Simulation summary

We ran r2SCAN on neutral interstitial O in Sc5Bi4Te (space group #87) (30-atom supercell) and found that its largest displacement magnitude among host-lattice atoms is 0.447 Å.
We ran r2SCAN on the neutral Rh self-interstitial in perovskite-type ScRh3B (35-atom supercell) and found that its largest displacement magnitude among host-lattice atoms is 1.219 Å.
When the neutral Cd self-interstitial in MgCdZn4O6 (space group #143) (36-atom supercell) is calculated with r2SCAN, the largest displacement magnitude among host-lattice atoms is 2.061 Å.
When neutral interstitial B in Nb3Pd2 (space group #139) (25-atom supercell) is calculated with r2SCAN, the largest displacement magnitude among host-lattice atoms is 0.162 Å.
We ran r2SCAN on the neutral Ag self-interstitial in Mg4Pt2Ag (space group #166) (28-atom supercell) and found that its largest displacement magnitude among host-lattice atoms is 0.212 Å.
When neutral interstitial O in MgLaScIn (space group #216) (32-atom supercell) is calculated with r2SCAN, the largest displacement magnitude among host-lattice atoms is 0.463 Å.
We ran r2SCAN on a neutral Al interstitial in CaCuAl (space group I4/mmm) (30-atom cell) and found that its largest displacement magnitude among host-lattice atoms is 1.081 Å.
We ran r2SCAN on the neutral O self-interstitial in Zr4CO (space group #30) (24-atom supercell) and found that its largest displacement magnitude among host-lattice atoms is 0.045 Å.
When neutral interstitial H in Ga6AlBAs8 (space group #6) (32-atom supercell) is calculated with r2SCAN, the largest displacement magnitude among host-lattice atoms is 0.559 Å.
We ran r2SCAN on neutral interstitial H in Ca2PdIn (space group #123) (32-atom supercell) and found that its largest displacement magnitude among host-lattice atoms is 0.322 Å.
We ran r2SCAN+D3(BJ) on the neutral S self-interstitial in Sn5S6Se4 (space group #164) (45-atom supercell) and found that its largest displacement magnitude among host-lattice atoms is 1.683 Å.
We ran r2SCAN on the neutral Sr self-interstitial in Sr3MgAg8 (space group #8) (36-atom supercell) and found that its largest displacement magnitude among host-lattice atoms is 3.252 Å.
We ran r2SCAN on a neutral Zn interstitial in HgZn5Te6 (space group P-4m2) (24-atom cell) and found that its largest displacement magnitude among host-lattice atoms is 2.572 Å.
When a neutral As-site vacancy (next to 2 B) in In2B2PAs3 (space group #8) (32-atom supercell) is calculated with r2SCAN, the largest displacement magnitude among host-lattice atoms is 0.484 Å.
When a neutral H interstitial in NiCu15 (space group P-6m2) (48-atom cell) is calculated with r2SCAN, the largest displacement magnitude among host-lattice atoms is 0.048 Å.
When the neutral Cl self-interstitial in SrBiO2Cl (space group #11) (30-atom supercell) is calculated with HSE06, the largest displacement magnitude among host-lattice atoms is 1.916 Å.